Simulation summary

[r2SCAN+rVV10] MgCp2 adsorbed on bare β-Ga2O3(010), coverage 0.73 per nm², intact (remark: partly dissociated, with a bond stretched by over 18%; the surface is metastable, as it has a lower form): shortest adsorbate–surface C–Ga distance = 2.06 Å, shortest adsorbate–surface Mg–O distance = 1.92 Å, maximum adsorption-induced Mg–C bond length change = 1.250 Å, largest Δr(C–C) upon adsorption = -0.047 Å, maximum adsorption-induced C–H bond length change = 0.011 Å
[r2SCAN+rVV10] Al(CH3)3 adsorbed on the bare GaN(10-10) surface, non-dissociative adsorption, θ = 1.01 nm⁻² (remark: partly dissociated, with a bond stretched by over 18%; at best metastable, as a reacted form is lower in r2SCAN+rVV10): shortest adsorbate–surface C–Ga distance = 2.00 Å, shortest adsorbate–surface Al–N distance = 1.89 Å, maximum adsorption-induced Al–C bond length change = 0.512 Å, maximum adsorption-induced C–H bond length change = 0.011 Å